DFT results

Al3Sn in Pm-3n, no. 223, on the lattice of Zr3Sn / DFT (PBE) (remark: without LO-TO splitting) / top optical phonon: 264 cm-1
PtO2 (platinum dioxide), freestanding sheet, +1.6% biaxial strain in its plane / DFT (LDA) / ionization energy: 7.02 eV
MnP-type platinum monogermanide, +2.25% biaxial strain in the (001) plane / rSCAN / theoretical band gap: 0.00 eV; vs measured: unstrained PtGe (B31, Pnma): band gap 0 eV (a metal, no gap)
BaCaSb4 in Pm / DFT (PBEsol) / shortest distance from Sb to its first shell of neighbours: 2.934 Å / longest distance from Sb to its first shell of neighbours: 3.629 Å
NaNbSe3 in R3c, no. 161 / DFT (PBEsol) (remark: without LO-TO splitting) / top optical phonon: 273 cm-1
Pb2SSe, sheet / hybrid DFT (HSE06) / theoretical band gap: 1.81 eV
zinc-blende SiGe in F-43m / DFT (PBE) / theoretical smallest direct gap: 1.329 eV
KLaO6Ru2 in P4/mmm, no. 123 / SevenNet-0 (machine-learned potential) (remark: without LO-TO splitting) / top optical phonon: 535 cm-1
B2 HfRu / WC / theoretical band gap: 0.00 eV
half-Heusler IrMnSb in F-43m, no. 216, -2.4% uniaxial strain along [001] / DFT (PBEsol) / volume: 18.2 Å³/atom
TaW in R-3m, no. 166 / MS2 / density of states within about 0.2 eV of the Fermi level: 0.886 states/eV per atom / mean Fermi velocity: 5.828 10⁵ m/s / energy relative to the Cmmm structure: 414.1 meV/atom
BeCd4O8Zn3 in Pm, no. 6 / HSE06@PBE / theoretical smallest direct gap: 1.694 eV